We ran GGA-PBEsol on the wurtzite zinc sulfide(101̄0) surface (13.1 Å film) and found that its conduction band minimum below the vacuum level is 3.73 eV. Experiment gives ZnS (phase not stated) an electron affinity of 3.82 eV (300 K).
When neutral V(Si) (site 1 of 2) in orthorhombic SnSi₃O₈ [Immm, No. 71] (36-atom cell) is calculated with r²SCAN, the average outward displacement of the defect's nearest neighbors is 0.165 Å and the maximum change in position of a host atom is 0.318 Å.